PBE+D3(BJ) predicts that 1T-HfSe2 in P-3m1 ((0001)-plane biaxial strain: +0.5%) (remark: without LO-TO splitting) has a highest Γ-point phonon frequency of 218 1/cm.
PET-OMat-S (machine-learned potential) gives As3Sb in Pm an average volume per atom of 24.8 Å³/atom.